Computed values

formula, space group, case, theory, result
Er2BiTe, R-3m, at 4.5 GPa, PBEsol+U+SOC, density of states within about 0.2 eV of the Fermi energy 1.438 states/eV per atom; largest atomic spin magnetic moment 2.531 μB; maximum absolute local orbital moment 3.201 μB
AuSn2In, I-4m2, -, optB88-vdW, density of states within about 0.2 eV of the Fermi energy 0.421 states/eV per atom; mean magnitude of the group velocity on the Fermi surface 9.917 10⁵ m/s